α-Al<sub>2</sub>O<sub>3</sub>(0001) bearing 15.3 bridging OH per nm² (hydroxylated), reaction O-Al(OMe)2* + H2O → O-Al(OH)(OMe)* + MeOH (co-reactant's ligand exchange; following O-H* + Al(OMe)3 → O-Al(OMe)2* + MeOH; the grafted Al is bonded to one O and two OH of the surface), cell area 1.37 nm² / RPBE//r2SCAN+rVV10 (remark: r2SCAN+rVV10 missed its lab check on barriers) / activation barrier (from the adsorbed state): 0.35 eV / transition-state energy (relative to the separated reactants): 0.25 eV / reverse barrier (from the adsorbed products): 0.08 eV / overall barrier (largest rise from any state to a later one, desorption included): 0.35 eV
gas-phase ion-pair formation e⁻ + MgCp(CF3) → Mg(CF3)⁺ + Cp⁻ + e⁻ / ωB97M-V//ωB97X-D3(BJ) (remark: not checked against measurements) / thermochemical threshold energy at 0 K: 9.34 eV
4H-SiC (P63mc), Si on C's site next to a vacancy of C, on the hexagonal site of C and the quasi-cubic site of C, net spin 1 μB at charge +1 and 0 μB at charge 0, in a metastable form at charge +1 / DFT-HSE06 (remark: such values missed their lab check) / emission width at 0 K (electron capture at charge +1): 0.38 eV / emission width at 0 K (hole capture at charge 0): 0.37 eV
alpha-quartz SiO2 (P3221), Bi on Si's site, charge 0, spin 1/2, about C1 symmetry, nucleus: O with 1 Si at 1.62 Å and 1 Bi at 2.07 Å, 3.94 Å from the atom with the most spin / DFT-HSE06 / isotropic ¹⁷O hyperfine coupling a: -85.3 MHz / axial ¹⁷O hyperfine coupling b (A∥ = a + 2b): -42.9 MHz / quadrupole coupling eQVzz/h of ¹⁷O: -5.88 MHz / field-gradient asymmetry η: 0.79 / net spin on the atom (in its Voronoi cell): 0.246 electrons / net s spin on the atom (in its PAW sphere): 0.012 electrons
amorphous indium zinc oxide with an atomic In:Zn ratio of 2:1, O atom (bonded to 2 In and 2 Zn; 3.75 Å from the defect) at an O vacancy holding one H (charge -1; as H on metal; the missing O was bonded to 2 In and 2 Zn; nearest metals Zn at 1.8 Å, In at 1.8 Å, Zn at 2.3 Å, In at 2.3 Å and Zn at 3.3 Å) / DFT-r2SCAN (remark: not checked against measurements; a learned potential made the glass; the structure isn't a minimum in HSE06; it may ionize in a larger cell; metals trap two of the electrons, and in HSE06 such forms are almost never as stable as charge +1; without the cell's charged background, about 0.2 eV higher per unit of positive charge; with the core hole its sign may differ) / initial-state O 1s binding-energy shift (relative to its element's mean in the defect-free film): -0.05 eV / initial-state O 1s binding-energy shift (relative to the same atom without the defect): -0.29 eV
polar-oriented Al<sub>0.25</sub>Ga<sub>0.75</sub>N with Si<sub>3</sub>N<sub>4</sub> overlayers, N atom (bonded to 2 Si at 1.73 to 1.74 Å and 1 Ga at 1.88 Å; 0.0 Å from the defect's centre; 1.1 Å into the amorphous Si3N4 from the interface at the metal face (0001) of Al0.25Ga0.75N) at an N dangling bond (backed by two Si and one Ga) (charge -1; 1.1 Å into the amorphous Si3N4 from the interface at the metal face (0001) of Al0.25Ga0.75N) in a stack / PBEsol ΔSCF on HSE06 geometries (remark: atoms' shifts narrowly missed their lab check; one small model of the interface; includes this model's interface dipole) / core-level N 1s binding-energy shift (relative to the mean line inside the Al0.25Ga0.75N without the defect): -1.44 eV / initial-state part of the N 1s shift (relative to the mean line inside the Al0.25Ga0.75N without the defect): -1.87 eV / final-state (screening) part of the N 1s shift (relative to the mean line inside the Al0.25Ga0.75N without the defect): 0.43 eV
F⁻-induced Si-Ge bond rupture with NH<sub>4</sub>⁺ present in the Si(GeH<sub>3</sub>)<sub>2</sub>(OH)-GeH<sub>3</sub> cluster model of SiGe in aqueous media, 3 extra explicit H2O, [preassociated etchant] = 1 M, associative mechanism / PBE0-D3(BJ)/SMD//B3LYP-D4 (remark: this method missed its lab check; the change with temperature is unreliable; ωB97M-V's barriers for Ge and SiGe are far above those from measured etch rates) / log10 of the Eyring rate per bond in s⁻¹ (80 °C, 1 mol/L of preassociated etchant): 3.7
dissociation of adsorbed BHCl<sub>2</sub> into adsorbed BCl<sub>2</sub> and H on Rh(100) / rev-vdW-DF2 (remark: this method missed its lab check; the saddle is mainly another motion than the bond's breaking; further bonds break past the saddle) / activation barrier from the adsorbed reactant: 0.00 eV / energy of the transition state relative to the gas-phase reactant: -1.95 eV